compound, system, theory, remark, result
conversion of H3PO4 and Ga(OH)2(PH2)(H2O) to P(O)(OH)2(OGa(OH)2(H2O)) and PH3 in aqueous medium, "1 mol dm⁻³ in pure water, undissociated forms, no explicit solvent", r²SCAN-D4/SMD//B3LYP-D4, checked against only a few measurements, reaction free energy at 25 °C -54.7 kJ mol⁻¹
solution-phase reaction HF + Si(OH)2(NHSiH3)2 → SiH3(NH2) + SiF(OH)2(NHSiH3) (solvent: water), "1 mol dm⁻³ in pure water, undissociated forms, no explicit solvent", ωB97M-V/C-PCM//B3LYP-D4, checked against only a few measurements, reaction free energy at 25 °C -73.4 kJ mol⁻¹
aqueous reaction HF + H16O2Si10 (SMILES O[Si]1(O)[SiH]2[SiH2][SiH]3[SiH2][SiH]([SiH2]2)[SiH2][SiH]1[SiH2]3) → H17FO2Si10 (SMILES O[Si](O)(F)[SiH]1[SiH2][SiH]2[SiH2][SiH2][SiH2][SiH]([SiH2]2)[SiH2]1), "1 mol dm⁻³ in pure water, undissociated forms, no explicit solvent", r²SCAN-D4/SMD//B3LYP-D4, checked against only a few measurements; the continuum hydrates HF too weakly, reaction free energy at 25 °C -109.1 kJ mol⁻¹
solution-phase reaction HF + Ge(OH)3(OSiH3) → SiH3(OH) + GeF(OH)3 (solvent: water), "1 mol dm⁻³ in pure water, undissociated forms, no explicit solvent", ωB97M-V/C-PCM//B3LYP-D4, checked against only a few measurements, reaction free energy at 25 °C -17.2 kJ mol⁻¹
the aqueous reaction H2O + GeH2(GeH3)2 → H2 + GeH(OH)(GeH3)2, "undissociated molecules at 1 mol/L in pure water, no explicit solvent", LC-ωPBE-D3(BJ)/SMD//B3LYP-D4, checked against only a few measurements, reaction free energy at 25 °C 10.6 kJ mol⁻¹
solution-phase reaction H2O2 + Si(OH)(PH2)(SiH3)2 → H2O + Si(OH)(PH2)(SiH3)(OSiH3) (solvent: water), "1 mol dm⁻³ in pure water, undissociated forms, no explicit solvent", r²SCAN-D4/SMD//B3LYP-D4, checked against only a few measurements, reaction free energy at 25 °C -512.7 kJ mol⁻¹
solution-phase reaction H2O + SiHBr(SiH3)2 → HBr + SiH(OH)(SiH3)2 (solvent: water), "1 mol dm⁻³ in pure water, undissociated forms, no explicit solvent", DLPNO-CCSD(T)/CBS//B3LYP-D4 plus ωB97M-V/SMD solvation, checked against only a few measurements, reaction free energy at 25 °C 22.3 kJ mol⁻¹
NH3 + In(OH)2(OIn(OH)2(H2O))(H2O) → In(OH)2(NH2)(H2O) + In(OH)3(H2O) in aqueous solution, "1 mol dm⁻³ in pure water, undissociated forms, no explicit solvent", ωB97M-V/SMD//B3LYP-D4, checked against only a few measurements, reaction free energy at 25 °C -3.6 kJ mol⁻¹; electronic reaction energy ΔE 23.2 kJ mol⁻¹
solution-phase reaction HF + GeF(OH)2(SiH3) → GeF2(OH)2 + SiH4 (solvent: water), "1 mol dm⁻³ in pure water, undissociated forms, no explicit solvent", ωB97M-V/SMD//B3LYP-D4, checked against only a few measurements; the continuum hydrates HF too weakly, reaction free energy at 25 °C -35.5 kJ mol⁻¹; electronic reaction energy ΔE -26.2 kJ mol⁻¹
reaction of SiF(NH2)2(N(SiH3)2) with H2O in water to form SiF(OH)(NH2)2 and SiH3(NHSiH3), "1 mol dm⁻³ in pure water, undissociated forms, no explicit solvent", ωB97M-V/C-PCM//B3LYP-D4, checked against only a few measurements, reaction free energy at 25 °C -43.6 kJ mol⁻¹
the aqueous reaction NH3 + Sn(OH)3(OSn(OH)3) → Sn(OH)3(NH2) + Sn(OH)4, "undissociated molecules at 1 mol/L in pure water, no explicit solvent", PBE0-D3(BJ)/SMD//B3LYP-D4, checked against only a few measurements, reaction free energy at 25 °C 7.1 kJ mol⁻¹
solution-phase reaction NH2OH + SiH2(GeH3)2 → SiH2(GeH3)(ONH2) + GeH4 (solvent: water), "1 mol dm⁻³ in pure water, undissociated forms, no explicit solvent", LC-ωPBE-D3(BJ)/SMD//B3LYP-D4, checked against only a few measurements, reaction free energy at 25 °C -40.5 kJ mol⁻¹
H2O2 + Al(OH)2(OAlF2(H2O))(H2O) → AlF2(OOH)(H2O) + Al(OH)3(H2O) in aqueous solution, "1 mol dm⁻³ in pure water, undissociated forms, no explicit solvent", LC-ωPBE-D3(BJ)/SMD//B3LYP-D4, checked against only a few measurements, reaction free energy at 25 °C 60.5 kJ mol⁻¹
formation of TiCl(NH2)3 and Ti(NH2)4 from HCl and Ti(NH2)3(NHTi(NH2)3) in an aqueous medium, "1 mol dm⁻³ in pure water, undissociated forms, no explicit solvent", PBE0-D3(BJ)/SMD//B3LYP-D4, checked against only a few measurements, reaction free energy at 25 °C -92.8 kJ mol⁻¹
solution-phase reaction HF + SiCl(OH)2(OSiH3) → HCl + SiF(OH)2(OSiH3) (solvent: water), "1 mol dm⁻³ in pure water, undissociated forms, no explicit solvent", ωB97M-V/SMD//B3LYP-D4, checked against only a few measurements; the continuum hydrates HF too weakly, reaction free energy at 25 °C -44.6 kJ mol⁻¹; electronic reaction energy ΔE -38.5 kJ mol⁻¹
aqueous reaction Si(OH)2(OSiH3)(CH(CH3)2) + HF → SiF(OH)2(CH(CH3)2) + SiH3(OH), "1 mol dm⁻³ in pure water, undissociated forms, no explicit solvent", r²SCAN-D4/SMD//B3LYP-D4, checked against only a few measurements; the continuum hydrates HF too weakly, reaction free energy at 25 °C -34.6 kJ mol⁻¹
the aqueous reaction H2O + Al(OH)2(OAlF2(H2O))(H2O) → AlF2(OH)(H2O) + Al(OH)3(H2O), "undissociated molecules at 1 mol/L in pure water, no explicit solvent", ωB97M-V/C-PCM//B3LYP-D4, checked against only a few measurements, reaction free energy at 25 °C 44.2 kJ mol⁻¹
solution-phase reaction CH3C(O)OOH + GeH(SiH3)3 → CH3COOH + Ge(OH)(SiH3)3 (solvent: water), "1 mol dm⁻³ in pure water, undissociated forms, no explicit solvent", ωB97M-V/SMD//B3LYP-D4, checked against only a few measurements, reaction free energy at 25 °C -343.7 kJ mol⁻¹; electronic reaction energy ΔE -351.4 kJ mol⁻¹
HF + Sc(OH)2(OScF(OH)(H2O))(H2O) → ScF2(OH)(H2O) + Sc(OH)3(H2O) in aqueous solution, "1 mol dm⁻³ in pure water, undissociated forms, no explicit solvent", DLPNO-CCSD(T)/CBS//B3LYP-D4 plus ωB97M-V/SMD solvation, checked against only a few measurements; the continuum hydrates HF too weakly, reaction free energy at 25 °C -27.7 kJ mol⁻¹
solution-phase reaction HF + Si(OH)3(GeH3) → SiF(OH)3 + GeH4 (solvent: water), "1 mol dm⁻³ in pure water, undissociated forms, no explicit solvent", ωB97M-V/C-PCM//B3LYP-D4, checked against only a few measurements, reaction free energy at 25 °C -147.5 kJ mol⁻¹
solution-phase reaction H2O2 + SiH(OH)(GeH3)2 → H2O + Si(OH)2(GeH3)2 (solvent: water), "1 mol dm⁻³ in pure water, undissociated forms, no explicit solvent", LC-ωPBE-D3(BJ)/SMD//B3LYP-D4, checked against only a few measurements, reaction free energy at 25 °C -433.8 kJ mol⁻¹
conversion of CH3COOH and SiF(OH)2(OSiH3) to SiF(OH)2(OC(O)(CH3)) and SiH3(OH) in aqueous medium, "1 mol dm⁻³ in pure water, undissociated forms, no explicit solvent", r²SCAN-D4/SMD//B3LYP-D4, checked against only a few measurements, reaction free energy at 25 °C 31.0 kJ mol⁻¹
solution-phase reaction HF + SiCl(OH)2(NHSiH3) → SiH3(NH2) + SiFCl(OH)2 (solvent: water), "1 mol dm⁻³ in pure water, undissociated forms, no explicit solvent", r²SCAN-D4/SMD//B3LYP-D4, checked against only a few measurements; the continuum hydrates HF too weakly, reaction free energy at 25 °C -66.9 kJ mol⁻¹
solution-phase reaction Si(CH3)(OSiH3)3 + H2O2 → Si(OCH3)(OSiH3)3 + H2O (solvent: water), "1 mol dm⁻³ in pure water, undissociated forms, no explicit solvent", ωB97M-V/C-PCM//B3LYP-D4, checked against only a few measurements, reaction free energy at 25 °C -323.7 kJ mol⁻¹
solution-phase reaction H2O2 + GeH3(GeH3) → H2O + GeH3(OGeH3) (solvent: water), "1 mol dm⁻³ in pure water, undissociated forms, no explicit solvent", ωB97M-V/C-PCM//B3LYP-D4, checked against only a few measurements, reaction free energy at 25 °C -341.0 kJ mol⁻¹
H2O + Sc(OH)2(NHSc(OH)2(H2O))(H2O) → Sc(OH)2(NH2)(H2O) + Sc(OH)3(H2O) in aqueous solution, "1 mol dm⁻³ in pure water, undissociated forms, no explicit solvent", LC-ωPBE-D3(BJ)/SMD//B3LYP-D4, checked against only a few measurements, reaction free energy at 25 °C -44.9 kJ mol⁻¹
conversion of H3PO4 and GeF(OH)2(OSiH3) to P(O)(OH)2(OGeF(OH)2) and SiH3(OH) in aqueous medium, "1 mol dm⁻³ in pure water, undissociated forms, no explicit solvent", ωB97M-V/SMD//B3LYP-D4, checked against only a few measurements, reaction free energy at 25 °C 7.7 kJ mol⁻¹; electronic reaction energy ΔE 0.4 kJ mol⁻¹
reaction in water from reactants H3PO4 and GeF(OH)3 to products HF and P(O)(OH)2(OGe(OH)3), "1 mol dm⁻³ in pure water, undissociated forms, no explicit solvent", PBE0-D3(BJ)/SMD//B3LYP-D4, checked against only a few measurements; the continuum hydrates HF too weakly, reaction free energy at 25 °C 26.3 kJ mol⁻¹
the aqueous reaction HF + Si(OH)3(OB(OH)2) → BF(OH)2 + Si(OH)4, "undissociated molecules at 1 mol/L in pure water, no explicit solvent", ωB97M-V/C-PCM//B3LYP-D4, "ωB97M-V favors borates' fluorination far too much, to judge by measurements", reaction free energy at 25 °C -20.8 kJ mol⁻¹
solution-phase reaction HF + B(OH)2(NHSiH3) → SiH3(NH2) + BF(OH)2 (solvent: water), "1 mol dm⁻³ in pure water, undissociated forms, no explicit solvent", PBE0-D3(BJ)/SMD//B3LYP-D4, "ωB97M-V favors borates' fluorination far too much, to judge by measurements; the continuum hydrates HF too weakly", reaction free energy at 25 °C -38.4 kJ mol⁻¹
solution-phase reaction HF + SiHBr(SiH3)2 → HBr + SiHF(SiH3)2 (solvent: water), "1 mol dm⁻³ in pure water, undissociated forms, no explicit solvent", ωB97M-V/SMD//B3LYP-D4, checked against only a few measurements; the continuum hydrates HF too weakly, reaction free energy at 25 °C -12.7 kJ mol⁻¹; electronic reaction energy ΔE -5.1 kJ mol⁻¹
solution-phase reaction H2O + SiH(GeH3)2(SiH3) → Si(OH)(GeH3)2(SiH3) + H2 (solvent: water), "1 mol dm⁻³ in pure water, undissociated forms, no explicit solvent", DLPNO-CCSD(T)/CBS//B3LYP-D4 plus ωB97M-V/SMD solvation, checked against only a few measurements, reaction free energy at 25 °C -35.7 kJ mol⁻¹